{"compound": "RuAsTe", "space_group": "P21/c", "system": "+3.6% shear strain between [100] and [010]", "method": "DFT (r2SCAN)", "remark": "without LO-TO splitting", "highest-frequency Γ mode without LO–TO splitting [cm-1]": 302}
{"compound": "BaZn2Al", "space_group": "R-3m, No. 166", "method": "hybrid DFT (HSE06)", "density of states N(E) averaged over approximately EF ± 0.2 eV [states/eV per atom]": 0.526, "average vF [10⁵ m/s]": 6.151, "isotropic shear modulus μ (Hill approximation) [GPa]": 19.26, "modulus of elasticity (Hill average) [GPa]": 49.66, "elastic tensor component C11 [GPa]": 82.72, "elastic tensor component C12 [GPa]": 27.14}
{"compound": "Ta5VCN2", "space_group": "P3m1, No. 156", "method": "SCAN", "E_f [eV per atom]": -0.79}
{"compound": "Na8SeO3", "space_group": "Pm-3m, No. 221", "method": "hybrid DFT (HSE06)", "calculated energy band gap [eV]": 2.86}
{"compound": "MoPd2", "space_group": "Immm, No. 71", "method": "LAK", "density of states N(E) averaged over approximately EF ± 0.2 eV [states/eV per atom]": 0.641, "average vF [10⁵ m/s]": 4.893}
{"compound": "Au2B", "space_group": "P6_3/mmc, No. 194", "method": "hybrid DFT (HSE06)", "density of states N(E) averaged over approximately EF ± 0.2 eV [states/eV per atom]": 0.250}
{"compound": "BaCd3Sn2O8", "space_group": "Pm, No. 6", "method": "DFT (PBEsol)", "remark": "doubtful", "ε(0)": 16.1}
{"compound": "ordered GaP0.5Sb0.5", "space_group": "R3m, No. 160", "system": "under biaxial strain of +1.2% in the (0001) plane", "method": "DFT (PBEsol)", "energy relative to the unstrained structure [meV per atom]": 2.976, "direction-averaged in-plane stress σip (positive for tension) [GPa]": 1.611}
{"compound": "Ti3NbCN3", "space_group": "P4/mmm, No. 123", "method": "SevenNet-l3i5 (machine-learned potential)", "volume per atom [Å³ per atom]": 10.2}
{"compound": "Hf2ZrMoN4", "space_group": "Pmmm, No. 47", "method": "r²SCAN+D3(BJ)", "density of states N(E) averaged over approximately EF ± 0.2 eV [states/eV per atom]": 0.374}
{"compound": "fergusonite LuNbO4", "space_group": "C2/c, No. 15", "system": "+2.4% [100] uniaxial strain", "method": "DD-r²SCANH", "calculated energy band gap [eV]": 6.18}
{"compound": "YZn6Sb", "space_group": "P4/mmm, No. 123", "method": "MACE-MPA-0 (machine-learned potential)", "E_f [eV per atom]": -0.04}
{"compound": "TaNO", "space_group": "I4_1md, No. 109", "method": "CAM-B3LYP", "remark": "doubtful: it includes the strain energy of another functional's geometry", "relative energy E_rel (reference: P21/c structure) [meV per atom]": 25.16}
{"compound": "SrTaP2O8", "space_group": "C2/m", "method": "DFT (PBEsol)", "remark": "without LO-TO splitting", "highest-frequency Γ mode without LO–TO splitting [cm-1]": 1174}
{"compound": "SnCo3Ge2", "space_group": "P6/mmm, No. 191", "method": "DFT (PBEsol)", "E_f [eV per atom]": -0.29}
{"compound": "AlRuGa", "space_group": "Pmmm, No. 47", "method": "LAK", "density of states N(E) averaged over approximately EF ± 0.2 eV [states/eV per atom]": 0.343, "average vF [10⁵ m/s]": 8.372}